{"compound": "vacancy-ordered double perovskite cesium hexachlorotellurate", "system": "biaxial ε_∥ = -2%, (001) plane", "method": "LDA", "electron effective mass [electron masses]": 0.60}
{"compound": "SnGeSiS6", "space_group": "Cc", "system": "P = 1 GPa", "method": "LDA", "electron effective mass [electron masses]": 0.43}
{"compound": "BeHgZnTe3", "space_group": "Cm", "method": "r²SCAN", "electron effective mass [electron masses]": 0.12}
{"compound": "ordered In0.5Al0.5P", "space_group": "R3m", "system": "constrained to the GaAlP2 lattice", "method": "PBE+D3", "electron effective mass [electron masses]": 0.33}
{"compound": "BaCaHfZrO6", "space_group": "Pmmm", "system": "constrained to the BaPbHfZrO6 lattice", "method": "r²SCAN", "electron effective mass [electron masses]": 0.51}
{"compound": "Hf3Ge3N8", "space_group": "R3", "method": "GLLB-SC", "electron effective mass [electron masses]": 0.33}
{"compound": "BaSrZrTiO6", "space_group": "Pmm2", "system": "under uniaxial strain of +1.5% in the [001] direction, other dimensions fixed", "method": "vdW-DF-C09", "electron effective mass [electron masses]": 0.60}
{"compound": "SrCaSn2O6", "space_group": "P4/mmm", "method": "GGA-PBE", "electron effective mass [electron masses]": 0.20}
{"compound": "In4TeSe2S", "space_group": "P3m1", "method": "PBE+D3(BJ)", "remark": "doubtful: the gap is so narrow that the bands may be inverted", "electron effective mass [electron masses]": 0.07}
{"compound": "Li2MnO2F", "space_group": "Cc", "system": "-2% biaxial strain in the (001) plane", "method": "GGA-PBEsol", "remark": "doubtful: the gap is so narrow that the bands may be inverted", "electron effective mass [electron masses]": 0.58}
{"compound": "InAlO3", "space_group": "R3c", "system": "constrained to the BiAlO3 lattice", "method": "GGA-PBE", "electron effective mass [electron masses]": 0.24}
{"compound": "ordered Hf0.5Zr0.5S2", "system": "two-dimensional crystal", "method": "optB86b-vdW", "remark": "doubtful", "electron effective mass [electron masses]": 0.44}
{"compound": "LiNbO3", "space_group": "Pm-3m", "method": "mBJ", "remark": "doubtful", "electron effective mass [electron masses]": 0.50}
{"compound": "SiO2 (silicon dioxide)", "space_group": "Fddd", "system": "uniaxially strained by -0.5% along [100]", "method": "GGA-PBE", "electron effective mass [electron masses]": 0.56, "measured": "SiO2 (amorphous): electron mass = 0.5 m_e (film, tunnelling effective mass, thermally grown thin oxide, Fowler-Nordheim tunnelling)"}
{"compound": "Tl2PbSnF6", "space_group": "P4/mmm", "method": "r²SCAN", "remark": "doubtful", "electron effective mass [electron masses]": 0.53}
{"compound": "rock-salt barium monoxide", "method": "GGA-PBEsol", "electron effective mass [electron masses]": 0.47, "measured": "BaO (phase not stated): electron mass = 0.86 m_e (500 to 700 K, polaron, Hall mobility)"}
{"compound": "19H-silicon carbide", "space_group": "P3m1", "system": "+2.25% biaxial (11-20) strain at constant perpendicular cell length", "method": "r²SCAN", "electron effective mass [electron masses]": 0.41, "measured": "unstrained SiC (α, P63mc): electron mass = 0.6 m_e (averaged effective mass)"}
{"compound": "CaCd3Zn2S6", "space_group": "P3m1", "method": "GGA-PBEsol", "electron effective mass [electron masses]": 0.17}
{"compound": "ordered Ge0.75Si0.25O2", "space_group": "C2", "system": "biaxial ε_∥ = +2%, (001) plane", "method": "GLLB-SC", "electron effective mass [electron masses]": 0.57}
{"compound": "Sn3Ge3N8", "space_group": "Pm", "system": "+2.25% biaxial strain in the (001) plane, other dimensions held", "method": "GGA-PBEsol", "electron effective mass [electron masses]": 0.13}
{"compound": "HfGeO4 (hafnium germanate)", "space_group": "P-4m2", "method": "LDA", "electron effective mass [electron masses]": 0.24}
{"compound": "ordered CsCl0.6Br0.4", "space_group": "Cmmm", "system": "uniaxially strained by +2% along [010]", "method": "GGA-PBEsol", "electron effective mass [electron masses]": 0.32}
{"compound": "ordered Sn0.125Si0.875C", "space_group": "P3m1", "method": "GGA-PBE", "electron effective mass [electron masses]": 0.39}
{"compound": "SiPCl", "space_group": "P1", "system": "uniaxially strained by -1.6% along [001]", "method": "r²SCAN+D3(BJ)", "remark": "doubtful", "electron effective mass [electron masses]": 0.88}